Calculated properties

When an O atom (bonded to 1 In and 2 Ga; 2.94 Å from the defect) at an O vacancy holding one H (charge +1; as H on metal; the missing O was bonded to 1 Ga and 3 Zn; nearest metals Ga at 1.8 Å, Zn at 2.1 Å, Zn at 2.3 Å, Zn at 2.8 Å and Zn at 2.9 Å) in amorphous InGaZnO4 (cooled at 270 K/ps) is calculated with r²SCAN (remark: such values missed their lab check; a learned potential made the glass), the quadrupole coupling C_Q of ¹⁷O is 5.12 MHz and the field-gradient asymmetry η is 0.46.